Calculated properties

| formula | system | theory | remark | result |
|---|---|---|---|---|
| fluorinated β-Ga$_{2}$O$_{3}$(010), θ(F) = 11.6 nm⁻² | ligand transfer F* + AlCl(CH3)2 → CH3* + AlFCl(CH3), which hands CH3 to a top Ga atom (originally bonded to 3 F and 2 O; already with 2 CH3 in place of as many F; already 2.8 Å from its original site), 1.37 nm² cell | r2SCAN+rVV10 | the surface is metastable, as it has a lower form | ZPE contribution to the adsorption energy of the unreacted adsorbed state 0.04 eV |
| α-cristobalite SiO$_{2}$(101) at 4.9 NH$_{2}$/nm² | etch step (*O)3Si(NH2) + HCl(g) → (*O)3SiCl + NH3(g) (HCl replacing NH2), 1.63 nm² cell | r2SCAN+rVV10 | a proton is already shared or passed in the adsorbed state; the surface is metastable, as it has a lower form | ZPE(adsorbed reactant state) − ZPE(separated reactants) 0.13 eV |
| clean ZnO(10$\bar{1}$0) surface (wurtzite, B4) | reaction Ti(OiPr)4 → Ti(OiPr)3* + OiPr* (dissociative adsorption), 1.34 nm² cell | r2SCAN+rVV10 | - | change in the pre-reaction adsorption energy on including ZPE 0.00 eV; difference in zero-point energy between the product and the separated reactants (product minus reactants) -0.03 eV |
| bixbyite In$_{2}$O$_{3}$(111) ALD starting surface with 3.4 bridging hydroxyls (OH) per nm² | reaction O-H* + Ga(NMe2)3 → O-Ga(NMe2)2* + HNMe2 (first ligand exchange), 1.78 nm² cell | r2SCAN+rVV10 | a more strongly bound state lies off this path | change in the pre-reaction adsorption energy on including ZPE 0.09 eV |
| bare monoclinic ZrO2(-111) | reaction Zr(NMe2)4 → Zr(NMe2)3* + NMe2* (dissociative adsorption), 1.33 nm² cell | r2SCAN+rVV10 | - | vibrational zero-point contribution to the adsorption energy ΔE$_{ads}$ in the pre-reaction complex -0.01 eV |
| fluorinated (0001)-oriented alpha-phase Al$_{2}$O$_{3}$, fluorine areal density 10.2×10¹⁴ cm⁻² | ligand transfer F* + Sn(acac)2 → acac* + SnF(acac), which hands acac to a top Al atom (originally bonded to 2 O and 2 F), 1.37 nm² cell | r2SCAN+rVV10 | the starting site has a lower form | ZPE contribution to the adsorption energy of the unreacted adsorbed state 0 eV; reaction ZPE change, ΔZPE_rxn (separated products minus separated reactants) 0.00 eV |
| otherwise clean AlN(10$\bar{1}$0) surface | reaction GaCl3(g) + NH2* → NH(GaCl2)* + HCl(g) (exchange with a surface group; the two bonds swap partners) at a surface Al atom, a neighbouring N bears H, 1.23 nm² cell | r2SCAN+rVV10 | the reference surface relaxed to a lower form; the surface rearranged as it relaxed | change in the pre-reaction adsorption energy on including ZPE 0.04 eV; difference in zero-point energy between the separated products and the separated reactants (products minus reactants) -0.14 eV |
| otherwise H-covered Ge(001) with a (2×1) reconstruction | reaction B2H6(g) → BH3* + BH3(g) (dissociative adsorption; one BH3 stays on the Ge atom) at the two atoms of one dimer (bare Ge and bare Sn), 2.56 nm² cell | r2SCAN+rVV10 | - | change in the pre-reaction adsorption energy on including ZPE 0.03 eV; difference in zero-point energy between the separated products and the separated reactants (products minus reactants) -0.21 eV |
| hydrogen-covered germanium (110) surface | reaction Si(SiH3)4(g) + H* → Si(SiH3)3* + SiH4(g) (exchange with a surface group; the two bonds swap partners) at a surface Ge atom, 1.36 nm² cell | r2SCAN+rVV10 | - | change in the pre-reaction adsorption energy on including ZPE 0.00 eV; difference in zero-point energy between the separated products and the separated reactants (products minus reactants) -0.03 eV |
| bare InAs(111)B-(2×2) | reaction Zn(CH3)2(g) → ZnCH3* + CH3* (dissociative adsorption) at two atoms of one trimer (bare As and bare As), 1.92 nm² cell | r2SCAN+rVV10 | - | change in the pre-reaction adsorption energy on including ZPE 0.04 eV |
| rutile SnO$_{2}$(110), hydroxylated with 4.7 terminal OH/nm² and 4.7 bridging OH/nm² | reaction O-Ga(NMe2)2* + H2O → O-Ga(NMe2)(OH)* + HNMe2 (co-reactant's ligand exchange; following O-H* + Ga(NMe2)3 → O-Ga(NMe2)2* + HNMe2; the grafted Ga is bonded to one O and one OH of the surface), 1.29 nm² cell | r2SCAN+rVV10 | a structure isn't fully relaxed; charge probably enters the slab's conduction band, so it's sensitive to the k-mesh and method; other bonds change too; sensitive to the slab's thickness; the reference surface relaxed to a lower form; the starting surface has a lower form; the surface rearranged as it relaxed | change in the pre-reaction adsorption energy on including ZPE 0.04 eV |
| MgO(100) at zero adsorbate coverage | ligand transfer O* + BF3 → O-BF2* + F*, which hands F to a top Mg atom (originally bonded to 5 O), 1.41 nm² cell | r2SCAN+rVV10 | - | ZPE contribution to the adsorption energy of the unreacted adsorbed state 0.04 eV; reaction ZPE change, ΔZPE_rxn (product minus separated reactants) 0.02 eV |
| otherwise clean AlSb(110) surface | reaction H2(g) + Cl* → H* + HCl(g) (exchange with a surface group; the molecule's H atom bonds to the surface group's Cl atom, and the rest of the molecule stays on the surface) at a surface Al atom, a neighbouring Sb bears H, 1.61 nm² cell | r2SCAN+rVV10 | that state lies past the path's highest saddle | change in the pre-reaction adsorption energy on including ZPE 0.06 eV |
| bare anatase TiO$_{2}$(001) surface | etch step *Ti + *OH + HCl(g) → *Ti-Cl + H2O(g) (HCl turning OH into H2O; once the site has reacted with 1 HCl), 1.28 nm² cell | r2SCAN+rVV10 | the surface is metastable, as it has a lower form | ZPE contribution to the adsorption energy of the unreacted adsorbed state 0.02 eV |